Simulation summary

formula; symmetry; case; method; result
BaCu2SiS4; I222, orthorhombic; holes; HSE06 with spin–orbit coupling; "Seebeck coefficient α for a doping density of 1e+18/cm³ at 600 K 517 uV/K; Seebeck coefficient α for a doping density of 1e+19/cm³ at 600 K 321 uV/K; Seebeck coefficient α for a doping density of 1e+20/cm³ at 600 K 143 uV/K; Seebeck coefficient α for a doping density of 1e+21/cm³ at 600 K 39 uV/K"
RbAlSiO4; Pna21; electrons; r²SCAN with spin–orbit coupling; "Seebeck coefficient α for a doping density of 1e+18/cm³ at 600 K -485 uV/K; Seebeck coefficient α for a doping density of 1e+19/cm³ at 600 K -290 uV/K; Seebeck coefficient α for a doping density of 1e+20/cm³ at 600 K -117 uV/K"